Computed values

PBEsol run on monoclinic Co4Pd5Ni [P2/m] finished: density = 10.84 g/cm³, mean distance to the nearest neighbour = 2.552 Å, lattice constant a = 4.497 Å, lattice constant b = 2.631 Å, lattice constant c = 10.77 Å, β of the conventional cell = 96.55 °
r2SCAN run on tetragonal Sr6CSeCl6 [P4/mmm] finished: density = 3.278 g/cm³, mean distance to the nearest neighbour = 2.862 Å, lattice constant a = 5.939 Å, lattice constant c = 11.91 Å, mean distance from the Se site to its 6 nearest neighbours = 3.102 Å
r2SCAN run on tetragonal PtPdZnGa [P4mm] finished: density = 12.66 g/cm³, mean distance to the nearest neighbour = 2.662 Å, lattice constant a = 2.845 Å, lattice constant c = 7.080 Å, mean distance from the Zn site to its 12 nearest neighbours = 2.752 Å
r2SCAN run on TaW3Pt2 [Cmmm] finished: density = 19.60 g/cm³, mean distance to the nearest neighbour = 2.734 Å, lattice constant a = 3.512 Å, lattice constant b = 4.195 Å, mean distance from the Pt site to its 14 nearest neighbours = 2.922 Å
r2SCAN run on tetragonal CaHfN2 [I41/amd] finished: density = 7.960 g/cm³, mean distance to the nearest neighbour = 2.214 Å, lattice constant a = 4.654 Å, lattice constant c = 9.499 Å, mean distance from the Ca site to its 6 nearest neighbours = 2.416 Å
PBEsol run on trigonal LiScSe2 [P3m1] finished: density = 3.982 g/cm³, mean distance to the nearest neighbour = 2.549 Å, lattice constant a = 3.855 Å, lattice constant c = 6.800 Å, mean distance from the Li site to its 4 nearest neighbours = 2.542 Å
PBEsol run on orthorhombic MoSb2 [Pnnm] finished: density = 8.178 g/cm³, mean distance to the nearest neighbour = 2.692 Å, lattice constant a = 6.302 Å, lattice constant b = 6.877 Å, lattice constant c = 3.181 Å, mean distance from the Mo site to its 6 nearest neighbours = 2.710 Å
PBEsol run on rhombohedral LiTmSe2 [R-3m] finished: density = 6.363 g/cm³, mean distance to the nearest neighbour = 2.785 Å, lattice constant a = 3.997 Å, lattice constant c = 18.89 Å, mean distance from the Li site to its 6 nearest neighbours = 2.777 Å